Crystal; Space group; Case; Theory; Remark; Result
SiO₂ glass; -; one triplet O2 molecule, min.-energy site, 1 cell, d(center–nearest atom) = 2.94 Å in pristine glass, min. contact d(O···O) = 2.97 Å; rev-vdW-DF2 on r²SCAN+rVV10 geometries; "not checked against measurements; a learned potential made the glass; the search can miss sites where the gas takes an electron or reacts"; E(host + dissolved gas) − E(host) − E(free gas) -0.21 eV
extra Co atom in borosilicate glass with four B to 15 Si; -; q = -1, EF = Eg/2 above the VBM, average of the lowest-energy sites of all cells; r²SCAN+rVV10 on r²SCAN geometries; "not checked against measurements; the glass is a bond-switching model"; "formation energy with μ_Co = E(bulk Co) 5.01 eV; solution energy relative to a free Co atom 0.12 eV"
Zr₂Al₂O₇ glass; -; one He atom, energetically preferred site in one glass model, centered 2.29 Å from the nearest atom of the unperturbed network, closest approach He–O at 2.38 Å; rev-vdW-DF2 on r²SCAN+rVV10 geometries; "not checked against measurements; a learned potential made the glass"; E(host + dissolved gas) − E(host) − E(free gas) 0.25 eV
Pd (palladium); Fm3̄m; N at a vacancy trap site, N neighboring 5 Pd, incl. vacancy formation, μ_N from NH₃ with H₂ as product; RPBE on rescaled r²SCAN geometries; "not checked against measurements; run without spin, though r2SCAN would give the crystal moments"; "heat of solution without zero-point correction 3.17 eV; dissolution energy with r2SCAN zero-point correction 2.76 eV"
NiAl (nickel monoaluminide); Pm3̄m; gold substitutional on aluminum; optB86b-vdW on r²SCAN geometries; not checked against measurements; Au impurity formation energy, referenced to bulk Au and bulk Al 1.30 eV
a-SiCN:H (39 at.% H, Si₃₆N₂₂C₂₈H₅₄); -; one triplet O2 molecule, energetically preferred site in one glass model, centered 2.89 Å from the nearest atom of the unperturbed network, closest approach O–H at 2.73 Å; rev-vdW-DF2 on r²SCAN+rVV10 geometries; "not checked against measurements; the glass is a bond-switching model; the search can miss sites where the gas takes an electron or reacts"; E(host + dissolved gas) − E(host) − E(free gas) -0.29 eV
excess Cu atom in non-crystalline Al₂SiO₅; -; q = -1, EF = Eg/2 above the VBM, average of the lowest-energy sites of all cells; DFT (r2SCAN); "not checked against measurements; a learned potential made the glass"; "formation energy with μ_Cu = E(bulk Cu) 3.32 eV; solution energy relative to a free Cu atom -0.58 eV"
TiO₂ glass; -; one He atom, energetically preferred site in one glass model, centered 2.35 Å from the nearest atom of the unperturbed network, closest approach He–O at 2.41 Å; r²SCAN+rVV10; "not checked against measurements; a learned potential made the glass"; "E(host + dissolved gas) − E(host) − E(free gas) 0.13 eV; zero-point correction to the dissolution energy 0.05 eV"
N₃Nb₄; I4/mmm; aluminum substitutional on nitrogen, most stable of the symmetry-inequivalent sites, chemical-potential limits from the pure elements or the onset of spontaneous vacancies, other compounds neglected; DFT (r2SCAN); not checked against measurements; "E_sol(Al), Nb-rich, μ_Al = E_bulk(Al) 4.95 eV; E_sol(Al), N-rich, μ_Al = E_bulk(Al) 7.12 eV"
single Cu atom inserted into an organosilicate glass network (SiCOH) with a 2:3 ratio of methyl groups to Si atoms; -; q = +2, EF = Eg/2 above the VBM, average of the lowest-energy sites of all cells; DD-PBE0 on r²SCAN geometries; "not checked against measurements; the glass is a bond-switching model"; solution energy relative to a free Cu atom 0.53 eV
Rh; Fm-3m; S trapped at a vacancy, S next to 8 Rh, including the vacancy's formation, S taken from H2S with release of H2; r²SCAN+rVV10 on rescaled r²SCAN geometries; not checked against measurements; "heat of solution without zero-point correction 1.06 eV; dissolution energy with r2SCAN zero-point correction 0.96 eV"
Ni₃Al (trinickel aluminide); Pm3̄m; Cl bound to the Ni vacancy, Cl neighboring 4 Ni and 4 Al, vacancy creation included, reference states: Cl₂(g) for added Cl, elemental nickel for removed Ni; r²SCAN+rVV10 on rescaled r²SCAN geometries; "not checked against measurements; run without spin, though r2SCAN would give the crystal moments"; "heat of solution without zero-point correction 2.11 eV; dissolution energy with r2SCAN zero-point correction 2.14 eV"
OSG (SiCOH) with two methyl groups per three Si atoms (modeled as Si₂₇C₁₈O₄₅H₅₄); -; one He atom, energetically preferred site in one glass model, centered 2.96 Å from the nearest atom of the unperturbed network, closest approach He–O at 2.98 Å; r²SCAN+rVV10; "not checked against measurements; the glass is a bond-switching model"; "E(host + dissolved gas) − E(host) − E(free gas) -0.04 eV; zero-point correction to the dissolution energy 0.02 eV"
an extra Co atom in hydrogenated amorphous silicon carbide (SiC:H) with 42% H; -; charge 0, mean over cells' lowest sites; DD-PBE0 on r²SCAN geometries; "not checked against measurements; the glass is a bond-switching model; the glass settled further in some cells"; solution energy relative to a free Co atom -1.88 eV
WSi₂ (tungsten disilicide); I4/mmm; titanium substitutional on tungsten; RPBE on r²SCAN geometries; "not checked against measurements; may not be converged with the cell's size"; Ti impurity formation energy, referenced to bulk Ti and bulk W -0.38 eV
TaN; P-6m2; H trapped at a vacancy of N, H next to 6 Ta and 2 N, including the vacancy's formation, H taken from H2 gas, removed N referred to the pure element; DFT (r2SCAN); not checked against measurements; "heat of solution without zero-point correction 5.59 eV; solution energy E_sol including zero-point energy 5.56 eV"